| compound | symmetry | theory | E_form [eV per atom] | experimental value |
|---|---|---|---|---|
| Cs3NaHf2O6 | Ima2, #46 | DFT (r2SCAN) | -2.65 | - |
| CaMoO4 | I4_1/amd, #141 | hybrid DFT (HSE06) | -2.53 | CaMoO4 (I41/a): formation enthalpy -369.5 kcal/mol (298 K) |
| Rb2PrInCl6 | P2_1/c, #14 | r2SCAN+rVV10 | -2.19 | - |
| MgPd3B | R-3c | DFT (r2SCAN) | -0.47 | - |
| Ag2CdSnTe4 | Pc | DFT (r2SCAN) | -0.27 | - |
| BaPt2Au | R-3m, #166 | DFT (r2SCAN) | -0.64 | - |
| ordered Hg0.5Cd0.5I2 | P-4m2, #115 | DFT (r2SCAN) | -0.54 | - |
| Ag3Pb2Si3P6 | I-43m, #217 | r2SCAN+rVV10 | -0.13 | - |
| CaNi3O7 | R-3 | r2SCAN+U | -1.21 | - |
| RbKSi6As6 | Pm, #6 | r2SCAN+rVV10 | -0.30 | - |
| Cs3MoO4 | P21/m | r2SCAN+U | -1.95 | - |
| Sn3As4 | P-43m, #215 | hybrid DFT (HSE06) | -0.04 | - |
| TaWC2 | P6_3/mmc, #194 | DFT (r2SCAN) | -0.24 | - |
| Nb3MnFe4Sb4 | P-43m, #215 | DFT (r2SCAN) | -0.16 | - |
| Na14Ho13F53 | P1 | r2SCAN0 | -4.08 | - |
| Mg(VO)2(PO4)2 | P2_1/c, #14 | r2SCAN+U | -2.63 | - |
| Cs2GeCl4 | Pnma, #62 | r2SCAN+rVV10 | -1.80 | - |
| LuTe3 | Cmcm, #63 | DFT (r2SCAN) | -0.91 | - |
| Ca2Al3Zr14N19 | R3m, #160 | DFT (r2SCAN) | -1.84 | - |
| KAuAl2Te4 | I4_1/acd, #142 | DFT (r2SCAN) | -0.60 | - |
| Cu2(NH3)4SO4 | I-42d, #122 | r2SCAN+U | -0.65 | - |
| Hf4Ru7As6 | Im-3m, #229 | DFT (r2SCAN) | -0.71 | - |
| Zn2PtO3 | P-4m2, #115 | DFT (r2SCAN) | -1.21 | - |
| Ca2CdTe3 | P-3m1, #164 | DFT (r2SCAN) | -1.39 | - |